Simulation summary

DFT-r2SCAN predicts that Fe5Al3 [Im-3m] (+1% biaxial strain in the (001) plane) (remark: doubtful) has an orbital magnetic moment of the most magnetic element of 0.051 μ_B, an elastic strain energy of -4.022 meV/atom and a mean in-plane normal stress in the tension-positive convention of -3.524 GPa.

DFT-PBEsol gives Mn2CoIn intermetallic [F-43m] (remark: doubtful) an orbital magnetic moment of the most magnetic element of 0.015 μ_B.

DFT (LDA) predicts that Ni [Fm-3m] (+0.5% biaxial strain in the (110) plane) has an orbital magnetic moment of the most magnetic element of 0.045 μ_B, an elastic strain energy of 0.676 meV/atom and a mean in-plane normal stress in the tension-positive convention of 2.355 GPa.

DFT-r2SCAN gives MnPb2 intermetallic [I4/mcm] (on the lattice of MnSn2) (remark: doubtful) an orbital magnetic moment of the most magnetic element of 0.055 μ_B.

DFT-PBEsol gives CrCo2Ge [Fm-3m] (-4.5% biaxial strain in the (110) plane) an orbital magnetic moment of the most magnetic element of -0.006 μ_B and a mean in-plane normal stress in the tension-positive convention of -25.24 GPa.

WC predicts that Fe2Co intermetallic [P-3m1] (+2.4% biaxial strain in the (0001) plane) has an orbital magnetic moment of the most magnetic element of 0.069 μ_B.

DFT-PBEsol gives Co2GaGe [Fm-3m] an orbital magnetic moment of the most magnetic element of 0.026 μ_B.

DFT (LDA) gives the rubidium manganese selenide RbMnSe2 [I-4m2] an orbital magnetic moment of the most magnetic element of 0.040 μ_B.

DFT-PBEsol gives L12 CrPt3 [Pm-3m] an orbital magnetic moment of the most magnetic element of 0.140 μ_B.

DFT-PBEsol gives RhCo2Ni intermetallic [Pmm2] an orbital magnetic moment of the most magnetic element of 0.072 μ_B, a VRH Poisson's ratio of 0.298, a polycrystalline P-wave velocity of 6.160 km/s, a polycrystalline shear wave velocity of 3.302 km/s and a Debye temperature from elastic constants of 488.4 K.

DFT-PBEsol predicts that the manganese iron arsenide Mn2FeAs [F-43m] (+2% biaxial strain in the (110) plane) (remark: doubtful) has an orbital magnetic moment of the most magnetic element of 0.015 μ_B, an elastic strain energy of 9.814 meV/atom and a mean in-plane normal stress in the tension-positive convention of 6.756 GPa.

DFT-PBEsol gives FeRh2Al intermetallic [P4/mmm] (on the lattice of FeRh2In) an orbital magnetic moment of the most magnetic element of 0.055 μ_B.

rVV10 predicts that MnCoCd2 intermetallic [P4/mmm] has an orbital magnetic moment of the most magnetic element of 0.015 μ_B.

WC predicts that fct FePt has an orbital magnetic moment of the most magnetic element of 0.080 μ_B.

DFT-r2SCAN gives the iron palladium boride Fe2PdB2 [P4/mbm] (remark: doubtful) an orbital magnetic moment of the most magnetic element of 0.047 μ_B.

DFT-PBEsol gives Fe2ZnSi [P4/mmm] (+3% uniaxial strain along [001]) an orbital magnetic moment of the most magnetic element of 0.032 μ_B, an elastic strain energy of 4.604 meV/atom and an applied uniaxial stress (σ > 0 for tension) of 4.484 GPa.

DFT-PBEsol gives CoNi2Pd intermetallic [P4/mmm] (+2% biaxial strain in the (001) plane, other dimensions held) an orbital magnetic moment of the most magnetic element of 0.084 μ_B, an elastic strain energy of 12.77 meV/atom and a mean in-plane normal stress in the tension-positive convention of 8.555 GPa.

DFT-PBEsol predicts that Fe2CoPd intermetallic [I4/mmm] (on the lattice of Fe2CoNi) has an orbital magnetic moment of the most magnetic element of 0.047 μ_B.